DFT results

| Crystal | Space group | Case | Functional | Ionization energy [eV] | measured |
|---|---|---|---|---|---|
| trigonal HgZnO2 | P3m1 | (11-20)-oriented surface, t_film = 3.4 Å | PBE0+D3(BJ) | 7.38 | - |
| trigonal Si3Ge2Sn | P3m1 | (11-20)-oriented surface, hydrogen-terminated film, 4.0 Å thick | DFT (PBE) | 4.98 | - |
| B1 barium selenide | - | (001)-oriented surface, t_film = 9.9 Å | HSE06+D3(BJ) | 4.78 | BaSe (cubic, Fm-3m): ionisation energy = 4.7 eV (298 K, photoelectric threshold) |
| cubic InAs (indium arsenide) | Pa-3 | (001)-oriented surface, t_film = 11.3 Å | DFT (PBE) | 4.75 | InAs (F-43m): ionisation energy = 5.31 eV (photothreshold) |